Simulation summary

Formula & Method & Remark & Result \\
\hline
C on Se's site beside a vacancy of Se across the layer in free-standing monolayer 2H-MoSe2 & r²SCAN+rVV10 & - & charge state with the lowest formation energy at midgap E_F 0.00 e \\
aluminum substituting for tin in a free-standing black-phosphorus-like puckered SnSe monolayer & r²SCAN+rVV10 & a further charge may be stable & charge state with the lowest formation energy at midgap E_F 1 e \\
single-atom F adsorbate on the Se face of unsupported Janus 2H WSSe monolayer & rev-vdW-DF2 & - & charge state with the lowest formation energy at midgap E_F -1 e \\
interstitial H inside the layer of free-standing monolayer GaSe & dielectric-dependent range-separated hybrid r²SCAN & - & charge state with the lowest formation energy at midgap E_F 1 e; most positive stable charge state 1 e; stable charge state, min. -1 e \\
P on N's site beside a vacancy of N in free-standing monolayer h-BN & r²SCAN+rVV10 & - & charge state with the lowest formation energy at midgap E_F 0.00 e \\
CO group replacing one S atom in a suspended 1T-HfS2 monolayer & rev-vdW-DF2 & - & charge state with the lowest formation energy at midgap E_F 0.00 e \\
neighbouring Nb_Mo + Cl_S defect pair in a free-standing 2H-MoS2 monolayer & dielectric-dependent range-separated hybrid r²SCAN & a charge is only barely stable & charge state with the lowest formation energy at midgap E_F 0.00 e; most positive stable charge state 1 e; stable charge state, min. -1 e \\
CH2-for-Te substitution in a suspended 2H-MoTe2 monolayer & r²SCAN+rVV10 & - & charge state with the lowest formation energy at midgap E_F 0.00 e \\